MoRhCo₂ (P3m1) | PBEsol | C12: 208.5 GPa | C13: 131.6 GPa | C33: 410.3 GPa | C44: 106.9 GPa | max. atomic spin moment ms: 1.684 Bohr magnetons | Poisson's ratio (Voigt–Reuss–Hill average): 0.312
Fe₂NiAs (I4/mmm) | PBEsol | C12: 186.1 GPa | C13: 95.03 GPa | C33: 215.9 GPa | C44: 61.61 GPa | max. atomic spin moment ms: 2.370 Bohr magnetons | Poisson's ratio (Voigt–Reuss–Hill average): 0.355
Mn₃Co (P4/mmm) | PBEsol (remark: doubtful) | C12: 137.4 GPa | C13: 160.9 GPa | C33: 285.2 GPa | C44: 145.6 GPa | max. atomic spin moment ms: 2.439 Bohr magnetons | Poisson's ratio (Voigt–Reuss–Hill average): 0.275
CoPt₂Cu (P4/mmm) | PBEsol | C12: 121.5 GPa | C13: 190.7 GPa | C33: 302.3 GPa | C44: 126.1 GPa | max. atomic spin moment ms: 1.970 Bohr magnetons | Poisson's ratio (Voigt–Reuss–Hill average): 0.311
CrIr₂Rh (I4̄m2) | PBEsol | C12: 239.8 GPa | C13: 211.7 GPa | C33: 549.9 GPa | C44: 253.0 GPa | max. atomic spin moment ms: 1.308 Bohr magnetons | Poisson's ratio (Voigt–Reuss–Hill average): 0.236
Fe₃Ir (R3̄m) | PBEsol | C12: 160.8 GPa | C13: 122.4 GPa | C33: 430.5 GPa | C44: 81.06 GPa | max. atomic spin moment ms: 2.666 Bohr magnetons | Poisson's ratio (Voigt–Reuss–Hill average): 0.318
RuCo2Cu (I-4m2) | PBEsol (remark: doubtful) | C12: 187.7 GPa | C13: 182.0 GPa | C33: 347.0 GPa | C44: 160.1 GPa | max. atomic spin moment ms: 0.802 Bohr magnetons | Poisson's ratio (Voigt–Reuss–Hill average): 0.290
NbMnRuIr (F-43m) | PBEsol | C12: 206.8 GPa | C44: 132.2 GPa | max. atomic spin moment ms: 3.690 Bohr magnetons | Poisson's ratio (Voigt–Reuss–Hill average): 0.329 | longitudinal sound velocity vl (polycrystalline): 5.456 km s⁻¹ | transverse sound velocity vt of the polycrystalline aggregate: 2.757 km s⁻¹
MgNbCo₂ (Fm3̄m) | PBEsol | C12: 132.1 GPa | C44: 89.92 GPa | max. atomic spin moment ms: 0.597 Bohr magnetons | Poisson's ratio (Voigt–Reuss–Hill average): 0.306 | longitudinal sound velocity vl (polycrystalline): 6.119 km s⁻¹ | transverse sound velocity vt of the polycrystalline aggregate: 3.233 km s⁻¹
IrCo₂Ga (F4̄3m) | PBEsol | C12: 226.1 GPa | C44: 113.0 GPa | max. atomic spin moment ms: 1.754 Bohr magnetons | Poisson's ratio (Voigt–Reuss–Hill average): 0.404
Mo2CoNi (I4/mmm) | PBEsol | C12: 252.4 GPa | C13: 203.4 GPa | C33: 394.4 GPa | C44: 173.6 GPa | max. atomic spin moment ms: 0.501 Bohr magnetons | Poisson's ratio (Voigt–Reuss–Hill average): 0.305
Co₂AgAl (P3m1) | PBEsol | C12: 139.9 GPa | C13: 94.42 GPa | C33: 266.4 GPa | C44: 57.92 GPa | max. atomic spin moment ms: 1.831 Bohr magnetons | Poisson's ratio (Voigt–Reuss–Hill average): 0.335